Computed values

When Mg3CdO4 in Pmmm (+0.75% uniaxial strain along [100]) is calculated with r²SCAN, the longest distance from Mg to its first shell of neighbours is 2.233 Å and the mean transverse strain is -0.163 %.